Calculated properties

crystal, space group, case, functional, remark, result
ScMn6P4 (scandium manganese phosphide), P-6m2, -, r2SCAN+SOC, -, magnetic anisotropy energy density 0.35 MJ/m³; magnetocrystalline anisotropy (MCA) 0.052 meV per magnetic atom
TiMn2Ga4 intermetallic, I4/mmm, -, r2SCAN+SOC, -, orbital magnetic moment of titanium with spins along c -0.020 μB; orbital magnetic moment of manganese with spins along c 0.015 μB; m_orb(Ti) for M ∥ a -0.019 μB; m_orb(Mn) for M ∥ a 0.017 μB
Cu4CdZnSn2S8, P-42m, -, GW (G0W0 from r2SCAN), -, computed band-gap energy 0.92 eV
In3PO4, P6_3, native indium interstitial (In_i), DD-RSH-CAM, -, (+1/−1) charge transition level above the VBM 1.00 eV; (+1/−1) charge transition level below the CBM 0.30 eV
GaSe on PbBi2Te4, -, -, r2SCAN+rVV10 with HSE06 band edges, this method failed a lab check: barrier for holes, valence-band edge of PbBi2Te4 above that of GaSe 0.827 eV
LaAu3Ga7, R-3c, -, r²SCAN, -, electric field gradient V_zz at Au -8.84 ×10²¹ V/m²; EFG asymmetry parameter η at the Au site 0.24
AuIn6Ge2, P-62m, -, r²SCAN, -, electric field gradient V_zz at Au 3.28 ×10²¹ V/m²; EFG asymmetry parameter η at the Au site 0.00; Au quadrupolar coupling magnitude 43.4 MHz; highest Au NQR frequency 21.7 MHz
Au2CuAl intermetallic, P4/mmm, 197Au Mössbauer spectroscopy, r²SCAN, -, nuclear quadrupole splitting of Au -0.93 mm/s; electric field gradient V_zz at Au -8.49 ×10²¹ V/m²; EFG asymmetry parameter η at the Au site 0.41